According to TASK, a near-interface O vacancy in a-SiO2/β-Ga2O3(010) (layer: amorphous SiO2, distance from interface 1: 1.5 Å, bonded atoms: 2 Si) (remark: one site in one model; a metastable level in HSE06; includes a wider rearrangement of the stack; the same calculation in HSE06 missed its lab check) has a thermodynamic transition level ε(+2/+1) relative to the β-Ga2O3 VBM of 2.27 eV.